Crystal; System; Method; Remark; Energy of the initial state relative to the neutral passivated site alone and H2O in the gas [eV]; Energy of the transition state relative to the neutral passivated site alone and H2O in the gas [eV]; Energy of the final state relative to the neutral passivated site alone and H2O in the gas [eV]
O_3≡Si• defect near the SiO2/Si(001) interface (model 2); 2.6 Å into the amorphous SiO2 from interface 1, total charge 0, reaction: Si-Cl + H2O → Si-OH + HCl; DFT (r2SCAN); "one path at one site in one model; not checked against measurements"; -0.32; 0.82; -0.74